| crystal | symmetry | case | method | remark | result |
|---|---|---|---|---|---|
| alpha-Al2O3 | No. 167 | substitutional carbon impurity at the aluminum site, charge +3, spin 1, about C1 symmetry, nucleus: Al with 6 O at 1.84 to 2.03 Å, 2.0 Å from the atom with the most spin | PBEsol on HSE06 geometries | - | e²qQ/h of ²⁷Al 4.45 MHz; Voronoi atomic spin population ρ -0.008 electrons |
| wurtzite AlN | No. 186 | substitutional phosphorus impurity at the aluminum site, charge -3, spin 1/2, about C1 symmetry, nucleus: Al with 4 N at 1.85 to 1.90 Å, 5.64 Å from the atom with the most spin | HSE06 | this charge is never the stable one | e²qQ/h of ²⁷Al 3.27 MHz; quadrupolar asymmetry parameter ηQ 0.82; Voronoi atomic spin population ρ 0.003 electrons; site-projected net spin of s character (PAW sphere) 0.001 electrons; Np↑ − Np↓ in the atom's PAW sphere 0.001 electrons |